DFT results

CuRuZr$_{4}$ [Cmmm], (100) plane strained biaxially by -1%; DFT-r2SCAN (remark: without LO-TO splitting); top optical phonon 235 cm⁻¹
β-Bi$_{2}$O$_{11}$Ti$_{4}$; DFT-PBEsol (remark: without LO-TO splitting); top optical phonon 882 cm⁻¹